Calculated properties

## Si3N4-on-silicon system with (001) substrate orientation, N atom (bonded to 1 H at 1.01 Å and 2 Si at 1.72 to 1.74 Å; bonded to the added H; 4.5 Å into the amorphous Si3N4 from the interface) at interstitial H (charge +1; 4.2 Å into the amorphous Si3N4 from the interface) in a stack
HSE06 ΔSCF results
remark: atoms' shifts narrowly missed their lab check; one small model of the interface
core-level N 1s binding-energy shift (relative to the mean line inside the amorphous Si3N4 without the defect): 0.72 eV

## hydroxylated hexagonal La2O3(0001), with 10.0 OH per nm², N atom (in C4H12N2Ti; bonded to 2 C and Ti; accepting an H bond from O; one of 2 alike) of the adsorbed product of the step O-H* + O-Ti(NMe2)3* → (O)2Ti(NMe2)2* + HNMe2 (earlier: Ti(NMe2)4 binds at O-H and loses NMe2 as HNMe2), coverage 0.83 per nm²
PBEsol ΔSCF on r2SCAN+rVV10 geometries results
remark: not checked against measurements; one of several forms of this termination; the surface is metastable, as it has a lower form; the product may have lower forms; a little less sure, as it converged slowly
core-level N 1s binding-energy shift (relative to N bonded to 2 C and Ti in gaseous Ti(NMe2)4): -1.32 eV

## amorphous InGaZnO4 bearing 6.9 OH groups per square nanometer, N atom (in C4H13N2OZr; bonded to 2 C and Zr, and to Ga of the surface) of the adsorbed product of the step O-Zr(NMe2)3* + H2O → O-Zr(NMe2)2(OH)* + HNMe2 (earlier: Zr(NMe2)4 binds at O-H and loses NMe2 as HNMe2), at a coverage of 0.86/nm²
HSE06 ΔSCF on r2SCAN+rVV10 geometries results
remark: not checked against measurements; one small patch, and a learned potential made the glass; the surface is metastable, as it has a lower form; the product may have lower forms
core-level N 1s binding-energy shift (relative to N bonded to 2 C and Zr in gaseous Zr(NMe2)4): 0.79 eV

## wurtzite AlN, Ge_Al–Zn_Al pair, charge 0, atom: N with 1 Ge at 1.83 Å, 2 Al at 1.88 to 1.89 Å and 1 Zn at 2.06 Å, 1.8 Å from the defect
r2SCAN ΔSCF results
remark: such values missed their lab check
core-level N 1s binding-energy shift (relative to the perfect crystal): 0.27 eV
initial-state part of the N 1s shift (relative to the perfect crystal): 0.54 eV
final-state (screening) part of the N 1s shift (relative to the perfect crystal): -0.27 eV

## hydroxylated monoclinic HfO2(001) surface (7.6 bridging OH/nm²), N atom (in C11H24HfN3; bonded to H, 2 C and Hf; donating an H bond to O) of reacted HfCp(NMe2)3 (turned into C11H24HfN3 (with H from the slab, on Hf and O)), at a coverage of 0.95/nm²
HSE06 ΔSCF on r2SCAN+rVV10 geometries results
remark: not checked against measurements; other products may be lower
core-level N 1s binding-energy shift (relative to N bonded to 2 C and Hf in gaseous HfCp(NMe2)3, a mean over 3 such atoms): 2.18 eV

## Mo(110) with half a monolayer of O adsorbed at three-fold hollows in a (2×1) pattern, N atom (in C8H24N4Ta; bonded to 2 C and Ta, and to Mo of the surface) of reacted Ta(NMe2)5 (split into C8H24N4Ta (on Mo and O) and C2H6N (on Mo)), at a coverage of 0.89/nm²
r2SCAN ΔSCF on r2SCAN+rVV10 geometries results
remark: not checked against measurements; other products may be lower
core-level N 1s binding-energy shift (relative to N bonded to 2 C and Ta in gaseous Ta(NMe2)5, a mean over 5 such atoms, after adding the adsorbate-free surface's work function): 0.87 eV
initial-state part of the N 1s shift (relative to N bonded to 2 C and Ta in gaseous Ta(NMe2)5, a mean over 5 such atoms, after adding the adsorbate-free surface's work function): 3.02 eV
final-state (screening) part of the N 1s shift (relative to N bonded to 2 C and Ta in gaseous Ta(NMe2)5, a mean over 5 such atoms, after adding the adsorbate-free surface's work function): -2.15 eV

## α-cristobalite SiO2(101) with 4.9 Q³ silanols/nm², N atom (in C9H17N2O3Zr; bonded to 2 C and Zr; accepting an H bond from O; one of 2 alike) of the adsorbed product of the step O-Zr(C5H5)(NMe2)2* + O3 → O-Zr(C5H5)(NMe2)(NMeCH2-OOOH)* (earlier: ZrCp(NMe2)3 binds at O-H and loses NMe2 as HNMe2), at a coverage of 0.61/nm²
r2SCAN ΔSCF on r2SCAN+rVV10 geometries results
remark: not checked against measurements; the product may have lower forms
core-level N 1s binding-energy shift (relative to N bonded to 2 C and Zr in gaseous ZrCp(NMe2)3, a mean over 3 such atoms): 0.78 eV
initial-state part of the N 1s shift (relative to N bonded to 2 C and Zr in gaseous ZrCp(NMe2)3, a mean over 3 such atoms): 1.25 eV
final-state (screening) part of the N 1s shift (relative to N bonded to 2 C and Zr in gaseous ZrCp(NMe2)3, a mean over 3 such atoms): -0.47 eV

## bare W(110), N atom (in C8H24N4Ta; bonded to 2 C and Ta) of the adsorbed product of the step Ta(NMe2)5 → Ta(NMe2)4* + NMe2*, coverage 0.88 per nm²
RPBE ΔSCF on r2SCAN+rVV10 geometries results
remark: not checked against measurements; the product may have lower forms; the hole is probably overscreened in this small cell; a charge-transfer final state, so the main line may lie higher
core-level N 1s binding-energy shift (relative to N bonded to 2 C and Ta in gaseous Ta(NMe2)5, a mean over 5 such atoms, after adding the adsorbate-free surface's work function): 0.42 eV

## nitrided GeO2 on Ge(001), N atom (bonded to 3 Ge at 1.82 to 1.92 Å; 3.7 Å from the defect's centre; 0.9 Å into the amorphous GeO2 from the interface) at a Ge dangling bond (backed by three Ge) (charge -1; 0.5 Å into the Ge from the interface) in a stack
PBEsol ΔSCF on HSE06 geometries results
remark: atoms' shifts narrowly missed their lab check; one small model of the interface
core-level N 1s binding-energy shift (relative to the same atom without the defect): -0.28 eV
initial-state part of the N 1s shift (relative to the same atom without the defect): -0.29 eV
final-state (screening) part of the N 1s shift (relative to the same atom without the defect): 0.01 eV

## MgO (No. 225), B_Mg–N_O pair, charge 0, atom: N with 1 B at 1.41 Å and 5 Mg at 2.12 to 2.28 Å, part of the defect
HSE06 ΔSCF on r2SCAN geometries results
remark: such values missed their lab check
core-level N 1s binding-energy shift (relative to N on O's site at charge -1): 2.42 eV

## clean (100) surface of germanium with p(2×2) ordering of buckled dimers, N atom (bonded to 2 C and Hf; one of 2 alike) of intact adsorbed Hf(NMe2)4, at a coverage of 0.78/nm²
r2SCAN ΔSCF on r2SCAN+rVV10 geometries results
remark: not checked against measurements
core-level N 1s binding-energy shift (relative to N bonded to 2 C and Hf in gaseous Hf(NMe2)4): 0.12 eV
initial-state part of the N 1s shift (relative to N bonded to 2 C and Hf in gaseous Hf(NMe2)4): 1.68 eV
final-state (screening) part of the N 1s shift (relative to N bonded to 2 C and Hf in gaseous Hf(NMe2)4): -1.56 eV

## hydroxylated monoclinic ZrO2(-111) surface (4.5 bridging OH/nm²), N atom (bonded to 2 C and Zr) of intact adsorbed ZrCp(NMe2)3, at a coverage of 0.75/nm²
r2SCAN ΔSCF on r2SCAN+rVV10 geometries results
remark: not checked against measurements; partly dissociated, with a bond stretched by over 18%; a bond of the surface opens
core-level N 1s binding-energy shift (relative to N bonded to 2 C and Zr in gaseous ZrCp(NMe2)3, a mean over 3 such atoms): -0.89 eV
initial-state part of the N 1s shift (relative to N bonded to 2 C and Zr in gaseous ZrCp(NMe2)3, a mean over 3 such atoms): 0.01 eV
final-state (screening) part of the N 1s shift (relative to N bonded to 2 C and Zr in gaseous ZrCp(NMe2)3, a mean over 3 such atoms): -0.90 eV

## SiO2 on polar GaN surfaces, N atom (bonded to 1 O at 1.49 Å and 2 Ga at 1.94 to 1.95 Å; bonded to the added O; 1.0 Å into the GaN from the interface at the Ga face (0001) of GaN) at a Ga dangling bond (backed by three N) with added O (charge +1; 0.3 Å into the GaN from the interface at the Ga face (0001) of GaN) in a stack
HSE06 ΔSCF results
remark: atoms' shifts narrowly missed their lab check; one small model of the interface
core-level N 1s binding-energy shift (relative to the same atom without the defect): 1.94 eV

## Si3N4 on polar GaN surfaces, N atom (bonded to 1 N at 1.64 Å, 2 Si at 1.78 to 1.82 Å and 1 Ga at 2.06 Å; 2.7 Å from the defect's centre; 1.3 Å into the amorphous Si3N4 from the interface at the Ga face (0001) of GaN) at an N dangling bond (backed by two Si and one Ga) (charge +1; 1.3 Å into the amorphous Si3N4 from the interface at the Ga face (0001) of GaN) in a stack
r2SCAN ΔSCF on HSE06 geometries results
remark: atoms' shifts narrowly missed their lab check; one small model of the interface; includes a wider rearrangement of the stack; includes this model's interface dipole
core-level N 1s binding-energy shift (relative to the mean line inside the GaN without the defect): 1.99 eV

## Si3N4 on polar Al0.25Ga0.75N surfaces, N atom (bonded to 1 H at 1.03 Å, 2 Si at 1.84 to 2.10 Å and 1 Ga at 2.03 Å; 3.4 Å from the defect's centre; 1.3 Å into the amorphous Si3N4 from the interface at the metal face (0001) of Al0.25Ga0.75N) at a Ga dangling bond (backed by three N) (charge -1; 0.5 Å into the Al0.25Ga0.75N from the interface at the metal face (0001) of Al0.25Ga0.75N) in a stack
r2SCAN ΔSCF on HSE06 geometries results
remark: atoms' shifts narrowly missed their lab check; one small model of the interface; the defect has rebonded away from its first site
core-level N 1s binding-energy shift (relative to the same atom without the defect): -1.09 eV

## SiO2 with an underlying Si3N4 layer, N atom (bonded to 3 Si at 1.85 to 1.87 Å and 1 Se at 1.93 Å; bonded to the added Se; 3.4 Å into the amorphous Si3N4 from the interface) at an N dangling bond (backed by two Si) with Se in place of the N (charge +2; 5.3 Å into the amorphous Si3N4 from the interface) in a stack
PBEsol ΔSCF on HSE06 geometries results
remark: atoms' shifts narrowly missed their lab check; one small model of the interface
core-level N 1s binding-energy shift (relative to the same atom without the defect): 2.13 eV
initial-state part of the N 1s shift (relative to the same atom without the defect): 2.87 eV
final-state (screening) part of the N 1s shift (relative to the same atom without the defect): -0.74 eV